Computed values

According to HSE06+D3, Bi₆Se₂S₄Te₃ (Cm) has an average nearest-neighbor distance around Se (CN = 3) of 2.948 angstrom and an average nearest-neighbor distance around S (CN = 3) of 2.859 angstrom.

According to r2SCAN+D3(BJ), W₄Se₇S (Cm) has an average nearest-neighbor distance around Se (CN = 3) of 2.529 angstrom and an average nearest-neighbor distance around S (CN = 3) of 2.413 angstrom.